Simulation summary

β-Si3N4(0001) surface with 6.0 NH2 and 6.0 NH groups per nm², surface N atom (bonded to 3 H and Si; donating an H bond to N, donating an H bond to O; level with the adsorbate-free surface's top heavy atom) beside reacted CF3COOH (split into C2F3O2 (with no bond to the surface) and H (on N)), coverage 0.67 per nm² by r²SCAN on r²SCAN+rVV10 geometries (remark: other products may be lower) => Bader charge of N (ground state) -1.55 e, Bader charge of N (with the core hole, counting its charge) -1.43 e